DFT results

According to r²SCAN+rVV10, Sr2Y4Sb3N2 (I4/mmm) has a real permittivity ε′ at 633 nm of 8.0 and an imaginary part of the dielectric constant at a wavelength of 633 nm of 6.3. At the r²SCAN+rVV10 level, triclinic C₁₂H₁₀ClIN₂ (P1̄) shows a calculated band gap of 1.85 eV. According to r2SCAN meta-GGA, orthorhombic Hf₈Co₃Pd (C222) has a N_5d(EF) of Hf in states/(eV·Hf atom) of 0.62, a N_3d(EF) of Co in states/(eV·Co atom) of 0.42 and a N_4d(EF) of Pd in states/(eV·Pd atom) of 0.15. At the r2SCAN meta-GGA level, 99Ru Mössbauer spectroscopy of orthorhombic RuZn₅ (Immm) shows an isomer shift at Ru nuclei with respect to a metallic Ru absorber of -0.66 mm/s, an eQV_zz(Ru) of -0.19 mm/s, a principal EFG component Vzz at the Ru site of -2.47 ×10²¹ V/m² and a (Vxx − Vyy)/Vzz at the Ru site of 0.55. At the r²SCAN+rVV10 level, trigonal Ge₂Sb₂Te₅ shows a mean Bader atomic volume of germanium of 20.2 Å3, a mean Bader atomic volume of antimony of 25.6 Å3 and a mean Bader atomic volume of tellurium of 35.5 Å3. At the r2SCAN meta-GGA level, HfMn4Ga (F-43m) shows a R(450 nm) of 52 %, a R(550 nm) of 62 %, a R(633 nm) of 64 % and a R(650 nm) of 64 %. At the r2SCAN meta-GGA level, Zr2RhPt9 (P4/mmm) shows a DOS at the Fermi level (SOC included) of 0.76 per eV per atom and a cohesive energy Ec including the spin-orbit interaction of 5.93 eV/atom. According to r2SCAN meta-GGA, tetragonal La₃Ru₂Cu (P4/mmm) has a calculated band gap of 0.00 eV. According to r²SCAN+rVV10, orthorhombic Rb₃Bi₅Cu₂S₁₀ (Pnnm) has a me* of 0.49 m_e. At the r2SCAN meta-GGA level, Ti8ZnSb2 (C2/m) shows a DOS at the Fermi level of 0.66 per eV per atom. At the r²SCAN+rVV10 level, trigonal WMo₂Te₄Se₂ (P3m1) shows a Te 5p electron count per atom (filled states) of 4.1, a normalized first moment of the occupied Te 5p projected density of states about the VBM of -3.22 eV, a Se 4p electron count per atom (filled states) of 4.2 and a normalized first moment of the occupied Se 4p projected density of states about the VBM of -3.79 eV. According to r²SCAN+rVV10 shifted to the HSE06 gap, ThI2Cl2 (C2/m) has a long-wavelength refractive index of 2.01, a clamped-ion dielectric permittivity ε(∞) of 4.04, a refractive index n (λ = 589 nm) of 2.09, an optical birefringence (λ → ∞) of 0.214, a 589 nm birefringence of 0.263 and an Abbe coefficient of 18.